DFT results

HSE06 gives a boron atom occupying a gallium lattice site neighboring an interstitial fluorine atom in wurtzite GaN (charge 0, spin 1/2, about Cs symmetry, nucleus: N with 3 Ga at 1.90 to 1.92 Å and 1 F at 2.00 Å, with the most spin) a smallest-magnitude principal value of the ¹⁴N hyperfine tensor of -5.27 MHz, a ¹⁴N principal hyperfine coupling constant (middle by magnitude) of -5.30 MHz, a ¹⁴N hyperfine A-tensor eigenvalue with the largest absolute value of 117 MHz and a core-polarization correction to the ¹⁴N Fermi-contact hyperfine coupling of -41.7 MHz.
HSE06 gives a gallium atom occupying an aluminum lattice site neighboring a sulfur atom occupying a nitrogen lattice site in wurtzite AlN in P63mc, No. 186 (charge 0, spin 1/2, about Cs symmetry, nucleus: N with 3 Al at 1.85 to 1.89 Å and 1 Ga at 1.96 Å, 1.96 Å from the atom with the most spin, mean of 2 alike) a smallest-magnitude principal value of the ¹⁴N hyperfine tensor of 44.6 MHz, a ¹⁴N principal hyperfine coupling constant (middle by magnitude) of 44.8 MHz, a ¹⁴N hyperfine A-tensor eigenvalue with the largest absolute value of 56.5 MHz and a core-polarization correction to the ¹⁴N Fermi-contact hyperfine coupling of -3.12 MHz.